Formula; Symmetry; Case; Method; Remark; Result
Fe2MnNi3; #123; +1.6% biaxial strain in (001), no Poisson relaxation; PET-OMat-S (machine-learned potential); -; "strain energy 4.394 meV/atom; average in-plane stress (tensile positive) 3.405 GPa"
Bi7As3; Cm; -3% biaxial strain in the (010) plane; LDA; -; "strain energy 14.21 meV/atom; average in-plane stress (tensile positive) -2.597 GPa"
CsCl-type CaTl; -; shear strain of +2.25% between the [001] and [110] directions; PET-OMat-S (machine-learned potential); -; "strain energy 1.320 meV/atom; shear stress 0.623 GPa"
α-sodium aluminate; #166; -1.2% equibiaxial strain in (0001); PBE; -; "strain energy 3.760 meV/atom; average in-plane stress (tensile positive) -4.922 GPa"
CoGeNiSi; #4; +2.4% [010] uniaxial strain; PET-OMAD-S (machine-learned potential); -; "strain energy 3.145 meV/atom; σ_uniaxial (tensile > 0) 3.524 GPa"
Hf2ZrTiO8; P-42m; -1% uniaxial strain along [110]; PBEsol; -; "strain energy 0.330 meV/atom; σ_uniaxial (tensile > 0) -0.845 GPa"
Al3CoNi2; #123; -1% equibiaxial strain in (001); CHGNet 0.3.0 (machine-learned potential); -; "strain energy 1.033 meV/atom; average in-plane stress (tensile positive) -1.275 GPa"
tetragonal barium titanate; -; +0.5% [001] uniaxial strain; rigid-ion Morse (force field); doubtful; "strain energy 0.136 meV/atom; σ_uniaxial (tensile > 0) 0.643 GPa"